Calculated properties

Q: What does r²SCAN give for tetragonal Ba5Au2In (I4/mcm)?
A: The total spin moment (SOC included) is 0.42 μB per formula unit.

Task: estimate the r2SCAN with HSE06 band edges result for interstitial hydrogen in tetragonal ordered Ga0.5Al0.5P (P-4m2) (under the most favorable growth conditions for the defect).
Answer: defect formation energy at mid-gap 2.20 eV

Q: What does HSE06 give for aluminum at the germanium position in monoclinic ZnInGeAs3 (Cm)?
A: The acceptor ionization energy (0/-) is 0.05 eV and the (0/-) thermodynamic transition level below the conduction band edge is 0.26 eV.

Q: What does r²SCAN give for a neutral vacancy on the rhodium sublattice in B20 RhSn (at the Rh-rich extreme)?
A: The defect formation energy (no ionic relaxation) is 1.10 eV and the change in total magnetic moment is 0.0 μ_B.